DFT results

According to LDA, cubic copper(I) tetracyanoborate (space group P$\bar{4}$3m) ((111) biaxial strain, ε$_{∥}$ = +2.4%, ε$_{⊥}$ = 0) has an energy relative to the unstrained cell of 6.941 meV/atom and a mean in-plane stress, positive in tension of 3.704 GPa. At the r2SCAN level, rhombohedral Al$_{3}$B$_{2}$As$_{5}$ (space group R3m) (under biaxial strain of +2.4% in the (10$\bar{1}$0) plane) shows an energy relative to the unstrained cell of 13.53 meV/atom and a mean in-plane stress, positive in tension of 4.546 GPa. At the OFR2 level, CdLa3O (space group Pm-3m) (+1% uniaxial strain along [110]) shows an energy relative to the unstrained cell of 0.687 meV/atom and a uniaxial stress, positive in tension of 0.916 GPa. According to optB88-vdW, rhombohedral PbSnTe$_{2}$ (space group R3m) (+2.4% uniaxial deformation along [1$\bar{1}$00], cell otherwise fixed) has an energy relative to the unstrained cell of 3.079 meV/atom and a uniaxial stress, positive in tension of 1.158 GPa.